First-principles data

Compound	Theory	Shortest bond from adsorbate Ir to surface Al [Å]	Shortest bond from adsorbate Ir to surface Ir [Å]	Shortest bond from adsorbate C to surface Ir [Å]	Longest Ir-C bond length within the adsorbate [Å]	C-C bond length within the adsorbate [Å]	C-O bond length within the adsorbate [Å]
Ir(CH2CHCH2)(CO) adsorbed on the Al/Ir-terminated IrAl(110) surface	rev-vdW-DF2	2.42	2.74	2.03	2.20	1.42	1.19